Calculated properties

[rev-vdW-DF2] PF3 adsorbed on Al/Ni-terminated NiAl(110): smallest bond length between P of the adsorbate and Ni of the surface = 2.08 Å, max. F-P bond length (adsorbate) = 1.59 Å
[rev-vdW-DF2] atomic P adsorbed on Ni-terminated δ-Ni2Si(100) (axes b < a < c) (remark: the surface itself rearranges): smallest bond length between P of the adsorbate and Ni of the surface = 2.30 Å, smallest bond length between P of the adsorbate and Si of the surface = 2.32 Å
[rev-vdW-DF2] adsorbed PF3 on Ni/Si-terminated NiSi(111): smallest bond length between P of the adsorbate and Ni of the surface = 2.10 Å, d(F–P) in the adsorbate = 1.58 Å